First-principles data

According to r2SCAN, Sr3Cu2P4 in #12 has a reflectance at 450 nm of 39 %, a reflectance at 550 nm of 36 %, a reflectance at 633 nm of 37 % and a reflectance at 650 nm of 37 %.

At the r2SCAN level, Nb3CP in #63 shows a reflectance at 450 nm of 52 %, a reflectance at 550 nm of 53 %, a reflectance at 633 nm of 53 % and a reflectance at 650 nm of 53 %.

According to r2SCAN, La2ScPt4Al3 in #115 has a reflectance at 450 nm of 43 %, a reflectance at 550 nm of 48 %, a reflectance at 633 nm of 51 % and a reflectance at 650 nm of 51 %.

At the r2SCAN+rVV10 level, SnSb2Te3 in #164 shows a reflectance at 450 nm of 68 %, a reflectance at 550 nm of 63 %, a reflectance at 633 nm of 62 % and a reflectance at 650 nm of 62 %.

According to r2SCAN, Ni4PdAu in #216 has a reflectance at 450 nm of 60 %, a reflectance at 550 nm of 62 %, a reflectance at 633 nm of 62 % and a reflectance at 650 nm of 62 %.

According to r2SCAN, LaAu2In4 in #62 has a reflectance at 450 nm of 63 %, a reflectance at 550 nm of 62 %, a reflectance at 633 nm of 63 % and a reflectance at 650 nm of 63 %.

At the r2SCAN level, Sr3Ni6Sb4P2 in #71 shows a reflectance at 450 nm of 37 %, a reflectance at 550 nm of 46 %, a reflectance at 633 nm of 49 % and a reflectance at 650 nm of 51 %.

According to r2SCAN, YRu2 in #227 has a reflectance at 450 nm of 72 %, a reflectance at 550 nm of 71 %, a reflectance at 633 nm of 76 % and a reflectance at 650 nm of 75 %.

According to r2SCAN, Ti4C2S in #63 has a reflectance at 450 nm of 44 %, a reflectance at 550 nm of 48 %, a reflectance at 633 nm of 52 % and a reflectance at 650 nm of 53 %.

According to r2SCAN, Ti5Fe4Pt in P4/mmm has a reflectance at 450 nm of 46 %, a reflectance at 550 nm of 47 %, a reflectance at 633 nm of 51 % and a reflectance at 650 nm of 52 %.

According to r2SCAN, La2Ir2Zn in #15 has a reflectance at 450 nm of 50 %, a reflectance at 550 nm of 48 %, a reflectance at 633 nm of 52 % and a reflectance at 650 nm of 52 %.

According to r2SCAN, MgPd2Si in #62 has a reflectance at 450 nm of 50 %, a reflectance at 550 nm of 53 %, a reflectance at 633 nm of 58 % and a reflectance at 650 nm of 58 %.

According to r2SCAN, Y3RuZn2 in #65 has a reflectance at 450 nm of 44 %, a reflectance at 550 nm of 47 %, a reflectance at 633 nm of 46 % and a reflectance at 650 nm of 46 %.

At the r2SCAN level, SrMgRhSn2 in #129 shows a reflectance at 450 nm of 46 %, a reflectance at 550 nm of 54 %, a reflectance at 633 nm of 48 % and a reflectance at 650 nm of 48 %.

At the r2SCAN level, Ti2Co2Au in #127 shows a reflectance at 450 nm of 58 %, a reflectance at 550 nm of 54 %, a reflectance at 633 nm of 54 % and a reflectance at 650 nm of 54 %.

At the r2SCAN level, Zr2Cu2Si3 in Cmcm shows a reflectance at 450 nm of 50 %, a reflectance at 550 nm of 54 %, a reflectance at 633 nm of 52 % and a reflectance at 650 nm of 51 %.

At the r2SCAN level, CaPt7Sb2P2 in #139 shows a reflectance at 450 nm of 59 %, a reflectance at 550 nm of 61 %, a reflectance at 633 nm of 57 % and a reflectance at 650 nm of 58 %.

According to r2SCAN, Y2PdSi3 in #44 has a reflectance at 450 nm of 48 %, a reflectance at 550 nm of 45 %, a reflectance at 633 nm of 46 % and a reflectance at 650 nm of 47 %.

At the r2SCAN level, Y3Rh8Bi in #160 shows a reflectance at 450 nm of 55 %, a reflectance at 550 nm of 62 %, a reflectance at 633 nm of 65 % and a reflectance at 650 nm of 66 %.

At the r2SCAN level, Cu2Au5Ga in #139 shows a reflectance at 450 nm of 58 %, a reflectance at 550 nm of 61 %, a reflectance at 633 nm of 71 % and a reflectance at 650 nm of 73 %.

According to r2SCAN, La2Ir3CuGa4 in #115 has a reflectance at 450 nm of 54 %, a reflectance at 550 nm of 56 %, a reflectance at 633 nm of 51 % and a reflectance at 650 nm of 52 %.

At the r2SCAN+rVV10 level, Rb6Au2OF in #166 shows a reflectance at 450 nm of 9 %, a reflectance at 550 nm of 6 %, a reflectance at 633 nm of 6 % and a reflectance at 650 nm of 6 %.

According to r2SCAN, VFePd4 in #47 has a reflectance at 450 nm of 66 %, a reflectance at 550 nm of 66 %, a reflectance at 633 nm of 65 % and a reflectance at 650 nm of 65 %.

According to r2SCAN, Y4C2BiS in P-6m2 has a reflectance at 450 nm of 38 %, a reflectance at 550 nm of 40 %, a reflectance at 633 nm of 40 % and a reflectance at 650 nm of 41 %.